Relaxed structures from a DFT study of As on C's site next to interstitial C in C (Fd-3m)

They can include metastable forms and reference structures, such as a clean host or a free molecule. Learned potentials proposed many of the starting structures, and made any amorphous part.

A periodic cell (AsC256, net moment 1 μB), relaxed in HSE06:
257
Lattice="-7.0907 7.0907 7.0907 7.0907 -7.0907 7.0907 7.0907 7.0907 -7.0907" pbc="T T T"
C 7.062 5.354 -5.32
C 6.202 4.437 -4.435
C 4.429 6.205 -4.429
C 6.191 7.985 -4.429
C 4.428 9.747 -4.429
C 5.316 5.315 -3.547
C 3.547 7.092 -3.54
C 5.309 8.863 -3.54
C 4.432 4.418 -2.671
C 7.975 4.441 -2.667
C 2.667 6.206 -2.656
C 6.201 6.204 -2.661
C 4.429 7.976 -2.653
C 2.661 9.752 -2.655
C 5.324 3.53 -1.789
C 8.866 3.548 -1.783
C 3.549 5.294 -1.789
C 7.09 5.312 -1.78
C 1.781 7.094 -1.76
C 5.313 7.079 -1.773
C 3.544 8.864 -1.763
C 10.596 1.755 -1.737
C 2.655 0.898 -0.897
C 9.719 0.878 -0.861
C 13.281 0.888 -0.889
C 0.89 2.657 -0.882
C 4.434 2.653 -0.897
C 7.983 2.653 -0.895
C 11.519 2.658 -0.884
C 2.659 4.416 -0.894
C 6.211 4.404 -0.906
C 0.893 6.205 -0.879
C 4.434 6.157 -0.913
C 2.676 7.976 -0.867
C 6.196 7.966 -0.878
C 0.889 9.758 -0.884
C 4.41 9.756 -0.872
C 3.542 0.024 -0.014
C 7.093 0.011 -0.001
C 10.628 -0.009 0.012
C 14.169 0.011 -0.005
C 1.771 1.777 -0.001
C 5.322 1.774 -0.008
C 8.854 1.769 0.01
C 12.401 1.772 0
C 3.546 3.531 -0.007
C 7.1 3.53 -0.01
C 1.769 5.293 -0.003
C 5.332 5.266 -0.027
C 3.554 7.012 -0.028
C 0.012 7.094 0.009
C 7.103 7.066 -0.013
C 5.29 8.839 0.033
C 1.788 8.888 0.016
C 6.258 6.098 0.847
C 2.574 9.957 0.802
C 6.211 -0.856 0.88
C 9.746 -0.89 0.895
C 13.275 -0.871 0.888
C 2.646 -0.846 0.873
C 0.875 0.898 0.883
C 4.432 0.898 0.88
C 7.977 0.891 0.892
C 11.514 0.886 0.889
C 2.657 2.653 0.885
C 6.211 2.65 0.881
C 9.754 2.653 0.887
C 0.879 4.416 0.887
C 4.437 4.401 0.878
C 8 4.402 0.88
C -0.883 6.206 0.895
C 2.653 6.154 0.88
C 4.496 7.756 0.856
C 0.905 7.976 0.904
C -0.882 9.752 0.889
C 0.841 11.585 0.88
C 5.411 6.92 1.706
C 3.502 9.537 1.73
C 10.635 -1.776 1.778
C 3.531 -1.706 1.759
C 7.117 -1.728 1.774
C 1.758 0.024 1.769
C 5.321 0.021 1.771
C 8.871 0.01 1.778
C 12.396 0.007 1.774
C -0.011 1.775 1.773
C 3.544 1.775 1.772
C 7.095 1.772 1.776
C 10.637 1.772 1.775
C 1.765 3.53 1.774
C 5.324 3.526 1.77
C 8.878 3.531 1.771
C -0.016 5.294 1.777
C 3.546 5.273 1.774
C 7.126 5.263 1.762
C 1.744 7.012 1.782
C -1.768 7.092 1.775
C 0.009 8.864 1.772
C -1.772 10.634 1.777
C 1.706 10.741 1.755
C 3.76 8.259 1.987
C 6.337 7.818 2.512
C 0.9 9.756 2.638
C 9.75 -2.658 2.661
C 6.244 -2.575 2.657
C 2.599 -2.548 2.667
C 7.995 -0.862 2.662
C 0.859 -0.849 2.66
C 4.431 -0.85 2.659
C 2.652 0.898 2.66
C 6.21 0.896 2.663
C 9.756 0.89 2.663
C 0.875 2.653 2.662
C 4.433 2.65 2.661
C 7.986 2.652 2.662
C -0.899 4.418 2.66
C 2.651 4.401 2.664
C 6.219 4.399 2.658
C 4.449 6.115 2.677
C -2.657 6.205 2.656
C 0.859 6.157 2.661
C 8.007 6.166 2.651
C 2.628 7.756 2.724
C -0.881 7.976 2.657
C -2.657 9.747 2.656
As 5.119 8.818 3.346
C 7.107 -3.511 3.545
C 8.874 -1.759 3.548
C 1.738 -1.713 3.548
C -0.017 0.016 3.547
C 3.543 0.021 3.549
C 1.764 1.774 3.55
C 5.322 1.774 3.55
C -3.542 3.543 3.547
C 7.099 3.532 3.547
C -1.775 5.315 3.544
C 7.124 7.045 3.528
C 0 7.079 3.541
C 1.805 8.839 3.518
C -1.768 8.863 3.537
C 0.008 10.636 3.537
C 3.501 -3.353 3.588
C 5.329 -1.721 3.556
C 7.102 0.016 3.553
C 8.871 1.773 3.551
C -0.016 3.53 3.551
C 3.542 3.526 3.552
C 1.745 5.265 3.559
C 5.327 5.268 3.555
C 3.478 6.92 3.639
C 7.991 -2.64 4.429
C 2.652 -0.856 4.439
C 6.214 -0.859 4.442
C 0.876 0.892 4.437
C 4.435 0.896 4.438
C 7.987 0.893 4.442
C -0.9 2.653 4.44
C 2.654 2.65 4.439
C 6.21 2.654 4.438
C -2.663 4.437 4.43
C 0.866 4.404 4.438
C 4.431 4.399 4.447
C 7.979 4.429 4.427
C -0.889 6.204 4.428
C 6.2 6.183 4.428
C -2.657 7.985 4.418
C 0.894 7.966 4.424
C -0.879 9.744 4.419
C 2.669 9.761 4.414
C 6.259 -4.353 4.487
C 4.429 -2.575 4.472
C 2.619 6.098 4.486
C 4.284 7.818 4.565
C 7.093 -5.308 5.321
C 5.317 -3.511 5.335
C 8.864 -3.548 5.313
C 7.094 -1.761 5.322
C 3.547 -1.728 5.345
C 1.771 0.011 5.32
C 5.325 0.016 5.329
C -0.012 1.769 5.327
C 3.548 1.772 5.322
C 7.098 1.778 5.326
C -1.781 3.545 5.327
C 1.762 3.53 5.328
C 5.319 3.532 5.327
C 8.864 3.558 5.312
C -0.007 5.312 5.318
C 7.089 5.315 5.316
C -3.548 5.354 5.29
C -1.771 7.107 5.302
C 1.76 7.066 5.331
C -3.546 8.866 5.307
C 0.009 8.86 5.306
C 3.534 5.263 5.354
C 5.301 7.045 5.352
C 2.665 -2.654 6.202
C 6.202 -2.64 6.219
C 0.894 -0.894 6.194
C 4.435 -0.862 6.223
C 2.664 0.891 6.204
C 6.214 0.893 6.215
C 0.877 2.653 6.21
C 4.434 2.652 6.214
C -0.895 4.441 6.202
C 2.653 4.402 6.228
C 6.199 4.429 6.206
C -4.439 4.494 6.159
C -2.659 6.242 6.178
C 0.876 6.197 6.212
C 4.423 6.166 6.235
C -0.881 7.983 6.194
C -3.563 3.65 7.025
C 3.546 -3.545 7.09
C 7.085 -3.548 7.092
C 1.78 -1.78 7.087
C 5.32 -1.759 7.101
C 3.55 0.01 7.099
C 1.782 1.769 7.082
C 5.323 1.773 7.098
C -0.011 3.548 7.094
C 3.544 3.531 7.106
C 7.084 3.558 7.092
C 1.769 5.311 7.098
C 5.31 5.305 7.107
C -5.333 5.357 7.076
C -1.77 5.378 7.056
C 0.911 0.878 7.947
C -2.652 4.543 7.918
C 6.196 -4.433 7.976
C 4.433 -2.658 7.978
C 2.667 -0.89 7.974
C 4.435 0.89 7.984
C -0.905 2.67 7.988
C 2.66 2.653 7.982
C 0.884 4.437 7.984
C 4.43 4.422 7.988
C 0.035 1.755 8.824
C -1.73 3.738 8.82
C 5.31 -3.551 8.865
C 3.55 -1.776 8.862
C 1.784 -0.009 8.856
C 3.547 1.772 8.865
C 1.771 3.546 8.864
C 2.67 -2.669 9.749
C 2.662 0.886 9.742
C 0.888 2.658 9.747
C -2.741 3.158 9.668
C 1.788 -1.786 10.629
C 3.547 0.007 10.624
C 1.772 1.772 10.629
C 3.546 3.54 10.629
C 2.66 -0.871 11.503
C 0.883 0.888 11.509
C 2.658 2.658 11.515
C 1.768 0.011 12.396
C 0.875 -0.868 13.284

A periodic cell (AsC256, charge -1), relaxed in HSE06:
257
Lattice="-7.0907 7.0907 7.0907 7.0907 -7.0907 7.0907 7.0907 7.0907 -7.0907" pbc="T T T"
C 7.06 5.359 -5.322
C 6.204 4.437 -4.436
C 4.429 6.205 -4.429
C 6.189 7.986 -4.428
C 4.428 9.747 -4.428
C 5.317 5.315 -3.548
C 3.548 7.092 -3.539
C 5.308 8.863 -3.538
C 4.433 4.417 -2.673
C 7.978 4.44 -2.67
C 2.667 6.206 -2.655
C 6.201 6.203 -2.661
C 4.429 7.975 -2.65
C 2.661 9.753 -2.652
C 5.326 3.529 -1.791
C 8.87 3.546 -1.788
C 3.55 5.292 -1.79
C 7.092 5.31 -1.781
C 1.783 7.095 -1.757
C 5.313 7.078 -1.771
C 3.544 8.864 -1.758
C 10.597 1.754 -1.741
C 2.654 0.899 -0.898
C 9.721 0.878 -0.863
C 0.888 2.657 -0.884
C 4.435 2.652 -0.898
C 7.986 2.652 -0.898
C 11.518 2.658 -0.887
C 2.659 4.414 -0.895
C 6.212 4.402 -0.907
C 0.894 6.204 -0.878
C 4.433 6.153 -0.914
C 2.678 7.977 -0.862
C 6.193 7.965 -0.873
C 0.891 9.761 -0.881
C 4.402 9.756 -0.862
C 3.541 0.025 -0.014
C 7.093 0.011 -0.001
C 10.627 -0.009 0.011
C 14.166 0.013 -0.006
C 1.769 1.778 -0.003
C 5.323 1.773 -0.009
C 8.856 1.769 0.008
C 12.4 1.773 -0.002
C 3.546 3.529 -0.008
C 7.103 3.528 -0.012
C 1.769 5.29 -0.003
C 5.334 5.262 -0.028
C 3.557 7.004 -0.026
C 0.015 7.095 0.011
C 7.102 7.064 -0.012
C 5.275 8.837 0.048
C 1.793 8.897 0.02
C 6.261 6.093 0.848
C 2.578 9.963 0.806
C 6.211 -0.854 0.88
C 9.747 -0.89 0.895
C 13.273 -0.868 0.888
C 2.646 -0.845 0.873
C 0.874 0.899 0.882
C 4.433 0.898 0.88
C 7.978 0.892 0.892
C 11.513 0.887 0.889
C 6.212 2.649 0.881
C 2.657 2.652 0.885
C 9.756 2.653 0.887
C 0.877 4.414 0.887
C 4.437 4.399 0.878
C 8.002 4.4 0.88
C 2.652 6.148 0.88
C -0.883 6.206 0.895
C 4.495 7.736 0.862
C 0.91 7.977 0.906
C -0.88 9.753 0.889
C 0.836 11.594 0.88
C 5.411 6.91 1.706
C 3.501 9.54 1.729
C 1.707 10.739 1.743
C 10.635 -1.776 1.778
C 3.531 -1.704 1.759
C 7.119 -1.724 1.777
C 1.758 0.025 1.769
C 5.322 0.022 1.771
C 8.873 0.012 1.779
C 12.394 0.01 1.774
C -0.013 1.775 1.773
C 3.544 1.775 1.772
C 7.096 1.772 1.776
C 10.637 1.773 1.775
C 1.764 3.529 1.774
C 5.325 3.525 1.769
C 8.879 3.53 1.771
C -0.018 5.292 1.778
C 3.546 5.269 1.774
C 7.128 5.26 1.761
C 1.746 7.004 1.785
C -1.767 7.092 1.776
C 0.014 8.864 1.772
C -1.77 10.634 1.776
C 3.748 8.258 1.976
C 6.334 7.817 2.513
C 0.91 9.756 2.63
C 9.75 -2.658 2.661
C 6.246 -2.569 2.656
C 2.602 -2.548 2.664
C 7.997 -0.859 2.662
C 0.859 -0.848 2.66
C 4.431 -0.848 2.659
C 2.652 0.898 2.66
C 6.211 0.897 2.664
C 9.757 0.891 2.664
C 4.434 2.65 2.661
C 0.874 2.652 2.663
C 7.988 2.652 2.662
C -0.9 4.417 2.661
C 2.65 4.399 2.665
C 6.22 4.397 2.658
C 4.45 6.11 2.677
C -2.657 6.205 2.656
C 0.858 6.153 2.661
C 8.006 6.166 2.651
C 2.634 7.736 2.723
C -0.878 7.975 2.656
C -2.656 9.747 2.656
As 5.09 8.819 3.318
C 7.104 -3.51 3.544
C 8.874 -1.758 3.548
C 1.74 -1.713 3.545
C -0.017 0.017 3.548
C 3.544 0.022 3.55
C -3.542 3.543 3.548
C 7.1 3.532 3.547
C -1.776 5.315 3.545
C 7.121 7.047 3.527
C 0.002 7.078 3.541
C 1.82 8.837 3.503
C -1.766 8.863 3.535
C 0.014 10.634 3.533
C 3.509 -3.35 3.588
C 5.329 -1.718 3.557
C 7.103 0.018 3.554
C 1.763 1.773 3.551
C 5.323 1.774 3.551
C 8.872 1.774 3.553
C -0.019 3.529 3.554
C 3.542 3.525 3.553
C 1.744 5.262 3.561
C 5.327 5.265 3.555
C 3.478 6.91 3.639
C 7.99 -2.64 4.429
C 2.652 -0.854 4.439
C 6.214 -0.857 4.442
C 0.874 0.892 4.439
C 4.436 0.897 4.439
C 7.989 0.894 4.444
C 2.653 2.649 4.44
C -0.903 2.653 4.443
C 6.211 2.654 4.439
C -2.664 4.437 4.432
C 0.865 4.402 4.44
C 4.431 4.397 4.448
C 7.979 4.43 4.426
C -0.888 6.203 4.428
C 6.2 6.183 4.428
C -2.656 7.986 4.417
C 0.899 7.965 4.421
C -0.875 9.743 4.416
C 2.676 9.761 4.406
C 6.252 -4.355 4.48
C 4.429 -2.569 4.473
C 2.62 6.093 4.489
C 4.285 7.817 4.561
C 7.088 -5.306 5.316
C 5.317 -3.51 5.332
C 8.863 -3.548 5.312
C 7.095 -1.76 5.322
C 3.549 -1.724 5.347
C 1.771 0.011 5.321
C 5.326 0.018 5.331
C -0.015 1.767 5.331
C 3.548 1.772 5.324
C 7.1 1.78 5.328
C -1.786 3.543 5.332
C 1.76 3.528 5.331
C 5.319 3.532 5.328
C 8.865 3.563 5.312
C -0.009 5.31 5.32
C 7.088 5.317 5.316
C -3.55 5.359 5.287
C 5.299 7.047 5.349
C -1.771 7.107 5.301
C 1.76 7.064 5.33
C -3.546 8.866 5.306
C 0.012 8.858 5.303
C 3.533 5.26 5.356
C 2.667 -2.653 6.201
C 6.201 -2.64 6.218
C 0.894 -0.895 6.195
C 4.435 -0.859 6.225
C 2.664 0.892 6.206
C 6.216 0.894 6.217
C 0.874 2.652 6.214
C 4.434 2.652 6.215
C -0.898 4.44 6.205
C 2.652 4.4 6.23
C 6.199 4.43 6.207
C -4.439 4.503 6.155
C -2.659 6.243 6.177
C 0.876 6.196 6.213
C 4.423 6.166 6.234
C -0.879 7.983 6.193
C 6.189 7.98 6.199
C -3.576 3.649 7.025
C 3.547 -3.545 7.088
C 7.084 -3.548 7.091
C 1.781 -1.781 7.087
C 5.321 -1.758 7.102
C 3.551 0.012 7.101
C 1.78 1.769 7.084
C 5.325 1.774 7.1
C -0.016 3.546 7.098
C 3.543 3.53 7.107
C 7.084 3.563 7.093
C 1.768 5.309 7.1
C 5.309 5.307 7.107
C -5.335 5.361 7.075
C -1.773 5.378 7.058
C 0.909 0.878 7.949
C -2.655 4.543 7.92
C 6.195 -4.433 7.976
C 4.433 -2.658 7.978
C 2.667 -0.89 7.975
C 4.436 0.891 7.985
C -0.913 2.67 7.995
C 2.659 2.653 7.983
C 0.882 4.437 7.985
C 4.43 4.422 7.989
C 0.032 1.754 8.825
C -1.731 3.741 8.828
C 5.31 -3.551 8.865
C 3.55 -1.776 8.862
C 1.783 -0.009 8.855
C 3.547 1.773 8.865
C 1.77 3.546 8.865
C 2.67 -2.669 9.749
C 2.661 0.887 9.741
C 0.885 2.658 9.746
C -2.755 3.159 9.655
C 1.788 -1.784 10.628
C 3.546 0.01 10.622
C 1.77 1.773 10.628
C 3.546 3.539 10.628
C 2.661 -0.868 11.5
C 0.881 0.889 11.507
C 2.657 2.658 11.514
C 1.766 0.013 12.394
C 0.874 -0.865 13.284

A periodic cell (AsC256, charge +1), relaxed in DD-r2SCAN (17.3% exact exchange):
257
Lattice="-7.0916 7.0916 7.0916 7.0916 -7.0916 7.0916 7.0916 7.0916 -7.0916" pbc="T T T"
C 7.965 6.209 -4.43
C 6.201 7.98 -4.425
C 3.541 3.54 -3.54
C 7.083 3.536 -3.532
C 5.309 5.312 -3.534
C 8.852 5.33 -3.549
C 3.535 7.089 -3.536
C 7.083 7.093 -3.543
C 2.656 2.665 -2.654
C 6.202 2.652 -2.65
C 9.7 2.725 -2.668
C 4.427 4.43 -2.652
C 7.957 4.449 -2.657
C 2.657 6.21 -2.654
C 6.195 6.206 -2.655
C 4.434 7.974 -2.658
C 2.678 9.725 -2.665
C 3.545 1.775 -1.774
C 7.091 1.772 -1.77
C 10.564 1.882 -1.793
C 5.316 3.545 -1.769
C 1.794 3.586 -1.773
C 8.834 3.583 -1.776
C 3.551 5.328 -1.768
C 7.078 5.327 -1.771
C 1.775 7.092 -1.771
C 5.317 7.092 -1.77
C 3.557 8.853 -1.774
C 1.803 10.588 -1.783
C 2.665 0.888 -0.889
C 0.92 2.735 -0.888
C 4.433 2.662 -0.885
C 7.974 2.666 -0.891
C 6.201 4.434 -0.885
C 2.673 4.455 -0.884
C 0.89 6.215 -0.883
C 4.436 6.209 -0.883
C 7.965 6.213 -0.884
C 2.666 7.972 -0.885
C 6.2 7.977 -0.884
C 0.899 9.72 -0.888
C 2.686 11.49 -0.896
C 1.805 1.821 0.002
C 5.32 1.769 -0.008
C 8.87 1.774 -0.007
C 7.088 3.544 -0.003
C 0.008 3.594 0.009
C 3.558 3.563 0.002
C 1.781 5.334 0.006
C 5.32 5.322 0.004
C 0.002 7.093 0.004
C 3.55 7.093 0.004
C 7.082 7.093 0.004
C 1.779 8.853 0
C 0.007 10.589 0.009
C 1.803 12.367 -0.016
C 4.433 0.887 0.88
C 7.983 0.882 0.874
C 11.528 0.895 0.872
C 6.205 2.647 0.874
C -0.889 2.735 0.921
C 2.681 2.687 0.888
C 9.747 2.668 0.879
C 4.44 4.436 0.888
C 7.974 4.432 0.883
C 0.894 4.458 0.896
C -0.884 6.215 0.892
C 2.667 6.213 0.894
C 6.202 6.205 0.89
C 0.889 7.974 0.891
C 4.431 7.982 0.888
C -0.889 9.72 0.9
C 2.658 9.75 0.88
C 0.881 11.502 0.882
C 0.973 0.999 0.975
C 3.541 -1.762 1.762
C 7.091 -1.758 1.759
C 1.79 0.012 1.792
C 5.319 0.003 1.763
C 8.87 -0.003 1.762
C 12.366 -0.013 1.808
C 0 1.821 1.806
C 3.551 1.772 1.77
C 7.096 1.76 1.758
C 10.636 1.777 1.764
C 5.322 3.522 1.755
C 8.863 3.541 1.766
C -1.774 3.586 1.796
C 1.777 3.562 1.779
C 0.004 5.334 1.783
C 3.552 5.324 1.783
C 7.086 5.308 1.77
C -1.772 7.092 1.777
C 1.776 7.097 1.778
C 5.316 7.094 1.779
C -0.001 8.853 1.78
C 3.544 8.879 1.764
C -1.785 10.588 1.804
C 1.769 10.636 1.771
C -0.017 12.367 1.805
C 2.647 -2.639 2.648
C 6.204 -2.626 2.636
C 6.207 0.881 2.65
C 7.983 2.634 2.641
C 6.208 4.383 2.628
C 9.74 -2.666 2.666
C 4.429 -0.875 2.65
C 7.981 -0.882 2.65
C 11.493 -0.894 2.684
C 2.671 0.889 2.672
C 9.754 0.881 2.652
C 4.434 2.645 2.653
C -2.656 2.665 2.657
C 0.886 2.687 2.683
C 2.665 4.435 2.667
C -0.885 4.455 2.675
C -2.656 6.21 2.659
C 0.893 6.213 2.668
C 4.447 6.207 2.674
C 7.97 6.195 2.664
C -0.886 7.972 2.667
C 2.656 7.989 2.657
C 6.181 7.987 2.669
C -2.667 9.725 2.68
C 0.878 9.75 2.66
C -0.898 11.49 2.687
C 3.529 -3.506 3.53
C 7.093 -3.493 3.518
C 5.315 -1.751 3.534
C 8.865 -1.763 3.545
C 3.547 0.004 3.549
C 7.094 0.001 3.538
C -1.775 1.775 3.547
C 5.319 1.758 3.54
C 8.872 1.759 3.537
C -3.541 3.54 3.543
C 3.54 3.519 3.541
C 7.103 3.496 3.52
C 5.324 5.232 3.508
C 8.874 5.297 3.534
C -3.538 7.089 3.537
C 1.762 8.879 3.545
C 1.768 1.772 3.552
C 0 3.563 3.559
C -1.77 5.328 3.553
C 1.782 5.324 3.554
C 0.003 7.093 3.552
C 3.553 7.12 3.555
C 7.065 7.071 3.571
C -1.776 8.853 3.558
C 4.333 8.203 4.334
C 6.21 -4.332 4.382
C 4.419 -2.622 4.421
C 7.983 -2.631 4.426
C 2.649 -0.875 4.43
C 6.205 -0.876 4.427
C 0.878 0.887 4.435
C 4.432 0.881 4.433
C 7.983 0.878 4.427
C 2.651 2.645 4.435
C 6.209 2.629 4.424
C -0.887 2.662 4.435
C 8.025 4.336 4.397
C -2.653 4.43 4.429
C 0.887 4.436 4.442
C 4.422 4.376 4.423
C 6.273 5.984 4.394
C -0.885 6.209 4.437
C 2.672 6.207 4.449
C -2.659 7.974 4.436
C 0.887 7.982 4.433
C 7.132 -5.157 5.279
C 5.306 -3.485 5.308
C 3.533 -1.751 5.316
C 7.094 -1.753 5.317
C 1.762 0.002 5.32
C 5.318 0.002 5.319
C -0.009 1.769 5.321
C 3.538 1.758 5.321
C 7.096 1.754 5.316
C -1.771 3.545 5.318
C 1.754 3.522 5.323
C 5.316 3.499 5.318
C 3.506 5.232 5.325
C 7.169 5.157 5.262
C -3.536 5.312 5.311
C 0.002 5.322 5.321
C -1.772 7.092 5.318
C 1.778 7.094 5.318
C 5.25 7.757 5.252
C 5.405 6.472 5.407
C 6.122 -5.796 6.123
C 8.092 6.058 6.059
C 4.38 -4.332 6.211
C 2.635 -2.626 6.206
C 6.204 -2.624 6.205
C 4.425 -0.876 6.206
C 2.648 0.881 6.209
C 6.206 0.878 6.207
C 0.872 2.647 6.207
C 4.423 2.629 6.211
C -2.652 2.652 6.204
C 6.219 4.344 6.221
C -0.886 4.434 6.203
C 2.627 4.383 6.209
C -2.657 6.206 6.197
C 0.889 6.205 6.204
C -0.886 7.977 6.202
C 2.668 7.987 6.182
C 4.392 5.984 6.275
As 7.004 7.092 7.005
C 5.278 -5.157 7.134
C 3.516 -3.493 7.095
C 1.758 -1.758 7.093
C 5.316 -1.753 7.096
C 3.537 0.001 7.096
C -1.772 1.772 7.092
C 1.757 1.76 7.097
C 5.314 1.754 7.097
C -3.533 3.536 7.084
C -0.004 3.544 7.09
C 3.519 3.496 7.105
C -1.773 5.327 7.08
C 1.769 5.308 7.088
C -3.544 7.093 7.085
C 0.003 7.093 7.084
C 3.57 7.071 7.066
C 5.261 5.157 7.171
C 4.425 -2.631 7.985
C 2.649 -0.882 7.983
C 0.873 0.882 7.985
C 4.426 0.878 7.984
C 2.64 2.634 7.985
C -0.892 2.666 7.975
C 4.395 4.336 8.026
C -2.659 4.449 7.958
C 0.882 4.432 7.976
C -4.432 6.209 7.966
C -0.885 6.213 7.966
C 2.663 6.195 7.971
C 6.058 6.058 8.094
C -1.777 3.583 8.836
C 3.543 -1.763 8.867
C 1.761 -0.003 8.872
C -0.009 1.774 8.871
C 3.535 1.759 8.873
C 1.765 3.541 8.865
C 3.532 5.297 8.876
C 2.665 -2.666 9.741
C -2.669 2.725 9.702
C 0.877 2.668 9.749
C 2.65 0.881 9.755
C 1.763 1.777 10.638
C -1.795 1.882 10.566
C 2.683 -0.894 11.495
C 0.87 0.895 11.529
C 1.806 -0.013 12.368
